Calculated properties

1. Pt₆Sr₂Si [C2/m]: PET-OMat-S (machine-learned potential) bulk modulus K 127 GPa